Simulation summary

Calculations on monoclinic Cs2CdGeTe4(110) in C2, No. 5 with r²SCAN+rVV10 yield an E_surf of 0.2 J/m^2.

Calculations on cubic MgTiRuSi in F-43m, No. 216 with r2SCAN yield a ΔH_f of -0.5 eV/atom.

Calculations on the (111) surface of ScGe3 in Cmcm with r2SCAN yield an electron work function of 4.0 eV.

Calculations on beta-Ta in P42/mnm, No. 136 with r2SCAN yield a spread of SC gap Δ(k) over the FS, r2SCAN of 28 %, a r2SCAN superconducting coherence length in the clean limit of 51 nm, an intrinsic London penetration depth calculated with r²SCAN of 136 nm, a λ⟨ω²⟩ of 128 meV² and an Allen-Dynes logarithmic average frequency ω_ln calculated with the r2SCAN functional of 11.9 meV.